| formula | symmetry | system | theory | remark | work function [eV] | measured |
|---|---|---|---|---|---|---|
| tetragonal Zr₂Fe intermetallic | I4/mcm | (101)-oriented surface, film 10.4 angstroms in thickness | PBEsol | - | 3.81 | - |
| Si₂AsP | - | germanium dopant on an arsenic site (site 2 of 3) in a sheet, x_Ge = 11.1% | SCAN | - | 5.66 | - |
| trigonal Pt₂Ga₃ intermetallic | P3̄m1 | (0001)-oriented surface, film 21.0 angstroms in thickness | PBEsol | - | 4.49 | - |
| Ag3Cd | P63/mmc | (0001) surface, 7.1 Å film | PBE | - | 4.34 | - |
| RhNi2Al3 | C2/m | (001) surface, 12.4 Å film | PBEsol | - | 4.87 | - |
| fcc Co | - | (110)-oriented surface, film 7.5 angstroms in thickness | PBE | - | 4.36 | Co (fcc, Fm-3m): work function 5 eV |
| rhombohedral InAlSb₂ (indium aluminum antimonide) | R3m | (112̄0)-oriented surface, film 6.7 angstroms in thickness | PBEsol | doubtful | 4.72 | - |
| TaWS₄ (tantalum tungsten sulfide) | - | atomically thin sheet | PBE | - | 5.78 | - |